{"formula": "amorphous SiO2 with 4.1 OH per nm²", "case": "band of the Si-O stretch of O bonded to Hf and Si (mixed with the antisymmetric Hf-O stretch of O bonded to Hf and Si; Si-O stretch of OH bonded to Si; the lower in wavenumber of 2 such; one mode per cell) at the reacting site after the step O-H* + O-HfCl3* → (O)2HfCl2* + HCl (earlier: HfCl4 binds at O-H and loses Cl as HCl), 1.5 nm² cell", "xc": "GGA-PBEsol", "remark": "not checked against measurements; one small patch, and a learned potential made the glass; the product may have lower forms; rough, from few k-points", "IR band intensity per simulation cell (sum over both field directions parallel to the surface) [km/mol]": 770}
{"formula": "the reaction HCOOH* → HCOO* + H* on Ru(0001) precovered with 1.3 PhEt per nm²", "case": "1.59 nm² cell, PhEt: ethylbenzene", "xc": "RPBE//rev-vdW-DF2", "remark": "the clean surface's cell may differ in width", "E_TS(covered) − E_TS(clean), both relative to the gas phase [eV]": 0.10}
{"formula": "amorphous InGaZnO4", "case": "one H2 molecule, at one cell's lowest site, centred 2.01 Å from the nearest atom of the undisturbed glass, closest contact H to Zn 2.00 Å", "xc": "PBE0-D3(BJ) on r²SCAN+rVV10 geometries", "remark": "not checked against measurements; a learned potential made the glass; for the intact gas, which may also react with the glass", "binding energy of the dissolved species in the host (free gas as zero, negative if bound) [eV]": 0.00}
{"formula": "decomposition of surface-bound SiHF to surface-bound SiF and hydrogen adatom on Ir(111)", "xc": "harmonic transition-state theory on RPBE//rev-vdW-DF2", "remark": "the saddle is mainly another motion than the bond's breaking", "log10 of the forward rate coefficient in s⁻¹ at 200 °C": 11.9, "log10 of the forward rate coefficient in s⁻¹ at 300 °C": 11.9, "log10 of the forward rate coefficient in s⁻¹ at 400 °C": 12.0, "lg(k_rev/s⁻¹) at 300 °C, site-normalised, unit coverages": 5.1}
{"formula": "Ti solute atom in the [001]-tilt Σ5 (310) symmetric grain boundary of bcc Mo", "case": "replacing the most tightly squeezed molybdenum atom, one solute atom for every 0.78 nm²", "xc": "r²SCAN", "remark": "this method missed its lab check", "ΔE_seg (bulk Mo substitutional reference, negative = exothermic segregation) [eV]": 0.11}
{"formula": "single N-for-Rh substitution in the uppermost atomic plane of Rh(100)", "case": "optimized geometry has N off its nominal site", "xc": "BEEF-vdW on rescaled rev-vdW-DF2 geometries", "remark": "the same calculation in rev-vdW-DF2 missed its lab check on pure metals", "formation energy of substitutional N at the Rh site relative to NH3(g) − 3/2 H2(g) and Rh(s) [eV]": 1.13, "ΔE_seg (this site minus the equivalent site at 3.7 Å depth) [eV]": -2.52}
{"formula": "hydroxylated α-Al2O3(0001) (15.3 bridging OH/nm²)", "case": "band of the O-H stretch of hydrogen-bonded OH bonded to two Al (the lower in wavenumber of 2 such; one mode per cell) at the reacting site after the step O-H* + SiMe3(NMe2) → O-SiMe3* + HNMe2, 1.4 nm² surface cell", "xc": "GGA-PBEsol", "remark": "not checked against measurements; the product may have lower forms; rough, from few k-points", "IR band intensity per simulation cell (sum over both field directions parallel to the surface) [km/mol]": 510}
{"formula": "hydroxylated monoclinic HfO2(-111) surface (2.3 terminal OH/nm², 2.3 bridging OH/nm²)", "case": "surface O atom (bonded to 2 Hf, and to Hf of the adsorbate; 0.7 Å below the adsorbate-free surface's top heavy atom) beside the adsorbed product of the step O-H* + O-Hf(NEt2)3* → (O)2Hf(NEt2)2* + HNEt2 (earlier: Hf(NEt2)4 binds at O-H and loses NEt2 as HNEt2), at a coverage of 0.76/nm²", "xc": "r²SCAN ΔSCF on r²SCAN+rVV10 geometries", "remark": "its lab check passed, but had no case like this; the product may have lower forms", "O 1s core-level binding energy (CLBE, from the surface's pre-adsorption vacuum level, aligned to one measured peak) [eV]": 534.78, "E_B(O 1s) − E_B(substrate O 1s) [eV]": -0.43, "O 1s BE shift from the substrate line (initial-state part only) [eV]": -0.53, "final-state term of ΔE_B(O 1s) relative to the substrate peak [eV]": 0.10}
{"formula": "free-standing (010) slab of antipolar orthorhombic (Pbca) Hf0.5Zr0.5O2 with 4 cation layers", "case": "indices based on a 10.0 × 5.2 × 5.1 Å unit cell, layered Hf/Zr ordering, bare surfaces", "xc": "one-shot HSE06 on r²SCAN+rVV10 orbitals and geometries", "remark": "not checked against measurements; the k-mesh can miss a band edge", "depth of the bulk conduction band minimum below the mean vacuum level of the two faces [eV]": 4.06}
{"formula": "amorphous Si3N4 surface with 4.3 NH2 nm⁻² and 4.3 NH nm⁻²", "case": "reaction [C5H7O2]* + Ru(dmbd)(CO)3 → [C5H7O2]Ru(dmbd)(CO)2* + CO (Ru(dmbd)(CO)3 = tricarbonyl(2,3-dimethylbutadiene)ruthenium) at a full inhibitor layer of acetylacetone (enol) (bound by Hacac + NH2* → C5H7O2* + NH3; 3.4 per nm²), cell footprint 1.16 nm², gas pressure set to 10 Pa", "xc": "transition-state theory on HSE06-D3(BJ)//r²SCAN+rVV10", "remark": "not checked against measurements; an unconfirmed saddle; its edge-sharing tetrahedra may be unusually reactive; one patch of a glass that a learned potential made; the slab has a lower form; with estimated vibrations", "Arrhenius activation energy referenced to the adsorbed state at 250 °C [eV]": 1.70, "log10(k/s⁻¹) from the adsorbed state at 250 °C": -2.2, "common logarithm of the rate coefficient for the reverse process (per second) at 250 °C": 6.6, "decadic logarithm of the reaction probability per incident molecule at 250 °C": -15.8}
{"formula": "Pt2CuIn", "sg": "P4/mmm", "case": "relaxed using the r2SCAN functional", "xc": "LAK + Boltzmann transport with a constant mean free path", "remark": "not checked against measurements", "Δρ_⊥/ρ_0 (orbital, averaged over three axes, Bλ = 100 T·nm) [%]": 2.1, "Δρ_⊥/ρ_0 (orbital, averaged over three axes, Bλ = 1000 T·nm) [%]": 56, "longitudinal orbital magnetoresistance Δρ/ρ at Bℓ = 100 T nm, averaged over three axes [%]": 0.92, "longitudinal orbital magnetoresistance Δρ/ρ at Bℓ = 1000 T nm, averaged over three axes [%]": 20}
{"formula": "wurtzite Al0.75Sc0.25N with Zn on 6.25% of the cation sites and compensating vacancies on 2.08% of the N sites", "case": "stress-free, one quasi-random Al33Sc12Zn3N47 cell", "xc": "LDA", "remark": "the same calculation in r2SCAN+rVV10 missed its lab check", "k_t^2 [%]": 17.1}
{"formula": "reaction SiCl* → Cl* + Si* on Mo/Si-terminated tetragonal MoSi2(110)", "xc": "rev-vdW-DF2", "remark": "an earlier saddle may be higher", "breaking Si-Cl bond distance at the TS [Å]": 2.66, "ν_imag of the transition state (magnitude, slab frozen) [cm^-1]": 21, "net charge on the adsorbate at the saddle point (Bader partitioning) [e]": -0.31, "ZPE(TS) − ZPE(reactant state) [eV]": -0.02}
{"formula": "Si(100)-2×1 surface saturated with H–Si–Si–OH dimers, all oriented the same way within a row", "case": "C atom (in C11H24N3Zr; bonded to H, 2 C and Zr; one of 5 alike) of reacted ZrCp(NMe2)3 (turned into C11H24N3Zr (with H from the slab, on O)), at a coverage of 0.85/nm²", "xc": "HSE06 ΔSCF on r²SCAN+rVV10 geometries", "remark": "not checked against measurements; other products may be lower", "core-level C 1s binding-energy shift (relative to C bonded to H, 2 C and Zr in gaseous ZrCp(NMe2)3) [eV]": -0.35}